| crystal | space group | method | result |
|---|---|---|---|
| monoclinic ZrNbTe4 | P2/m | r²SCAN+rVV10 | PDOS(EF) of zirconium 4d orbitals per eV per atom of Zr 0.66; PDOS(EF) of niobium 4d orbitals per eV per atom of Nb 1.49; PDOS(EF) of tellurium 5s orbitals per eV per atom of Te 0.010; PDOS(EF) of tellurium 5p orbitals per eV per atom of Te 0.23 |
| Mg4Au | I4/m | r2SCAN | small-sphere absorption in water over the 400–700 nm range 7.5 μm²/μm³; small-sphere absorption in water over the 700–1350 nm range 2.1 μm²/μm³ |
| trigonal La2Rh12Sb7 | P-3 | r2SCAN | n(Sb 5s) per atom summed over filled states 1.5; occupied Sb 5s band centre relative to EF -10.58 eV; n(Sb 5p) per atom summed over filled states 3.2; occupied Sb 5p band centre relative to EF -4.38 eV |
| RbAgAl2Cl8 | P-3 | r²SCAN+rVV10 | splitting of the top two valence bands 0.00 eV |
| cubic Sc2Ir6C | Fm-3m | r2SCAN | imaginary dielectric function ε2 (interband only) at 3 eV 24; imaginary dielectric function ε2 (interband only) at 5 eV 12 |
| orthorhombic Mg2Rh3Si | Cmmm | r2SCAN | n(Rh 4d) per atom summed over filled states 8.7; occupied Rh 4d band centre relative to EF -2.61 eV; n(Si 3p) per atom summed over filled states 2.8; occupied Si 3p band centre relative to EF -4.49 eV |
| Hf2CSb | R-3m | r2SCAN | PDOS(EF) of hafnium 5d orbitals per eV per atom of Hf 0.51; PDOS(EF) of carbon 2p orbitals per eV per atom of C 0.091; PDOS(EF) of antimony 5s orbitals per eV per atom of Sb 0.021; PDOS(EF) of antimony 5p orbitals per eV per atom of Sb 0.61 |
| tetragonal AgCuIn10S16 | P-4m2 | r2SCAN | bulk modulus K 74 GPa |